Simulation summary

According to LAK, WNiCuAl in P4mm (lattice parameters set to TiNiCuAl values) has a density of states within about 0.2 eV of the Fermi level of 0.550 states/eV per atom and a mean Fermi velocity of 4.694 10⁵ m/s.